| crystal | space group | system | theory | work function [eV] |
|---|---|---|---|---|
| Hf1 Nb2 S8 Ta1 | - | free-standing 2D crystal | hybrid DFT (HSE06) | 5.66 |
| B1 Ni1 Ta1 | Cmcm | (001) surface plane, film 4.6 angstroms in thickness | DFT (r2SCAN) | 4.52 |
| layered perovskite Sr2VO4 | - | (001) surface plane, film 6.3 angstroms in thickness | rev-vdW-DF2 | 2.02 |
| Ir1 Sn4 | - | film with its surfaces parallel to the (100) planes, ≈13-Å-thick layer | optB86b-vdW | 4.34 |